Calculated properties

| crystal | symmetry | system | functional | remark | result |
|---|---|---|---|---|---|
| Al₃GaP₃Sb | Pmm2 | - | PET-MAD-S 1.6 (machine-learned potential) | - | formation energy -0.51 eV/atom |
| Ga₂NiPtCa | I4̄m2 | - | GGA-PBEsol | - | bulk modulus 97 GPa |
| ZrS2 | P63mc | +2% uniaxial strain along [11-20] | rVV10 | - | energy relative to the unstrained cell 3.388 meV/atom; uniaxial stress, positive in tension 2.295 GPa |
| Mg3Cu2 | P-3m1 | - | GGA-PBEsol | - | bulk modulus 59 GPa |
| Ag₂AuNi | R3m | - | r²SCAN | without LO-TO splitting | highest zone-center phonon frequency 218 cm-1 |
| Au₂ScYGe₂ | P3m1 | (0001) in-plane biaxial strain of +1.6% | MS-B86bl | doubtful: the average over energy may be far from the value at the Fermi level itself, and can even change the other way | density of states within about 0.2 eV of the Fermi level 0.219 states/eV per atom |
| Sn₄SSeTe₂ | R3m | (112̄0) in-plane biaxial strain of +2.4% | mBJ | doubtful: the cells may differ in a second way, such as a distortion that only some of them made, so their differences needn't come from the stated change | calculated smallest direct gap 0.509 eV |
| Au₆PdCd | I4/mmm | under 6 GPa | HSE | - | volume 16.8 Å³/atom |
| PbSi₃ | Fmm2 | in the SnSi₃ lattice | vdW-DF2 | - | calculated band gap 0.00 eV |
| Cd₃Sn₂SeTe₄ | R3̄m | in the Sn₂Ge₃SeTe₄ lattice | rVV10 | - | lowest optical phonon at the zone centre (negative if imaginary) 23.70 cm⁻¹ |
| In₃BN₂P₂ | P4̄m2 | - | GGA-PBEsol | - | volume 16.6 Å³/atom |
| Mo₂VB₂ | P4/mbm | - | r²SCAN | - | density of states within about 0.2 eV of the Fermi level 0.464 states/eV per atom |
| AgCu₂Gd₃O₆ | C2/m | - | DD-RSH-CAM | - | calculated band gap 4.40 eV |
| MgGeN2 | I-42d | - | LDA | - | mean electron effective mass 0.25 m_e |
| SnMnSr₂O₆ | I4/m | - | GGA-PBEsol | doubtful: the cell is unstable against strain in DFT | elastic constant C11 285.1 GPa; elastic constant C12 102.4 GPa; elastic constant C13 111.7 GPa; elastic constant C33 302.8 GPa; elastic constant C44 -157.2 GPa |
| AlGa₃In₃As₇ | R3m | - | r²SCAN | doubtful: the gap is so narrow that the bands may be inverted | mean electron effective mass 0.03 m_e |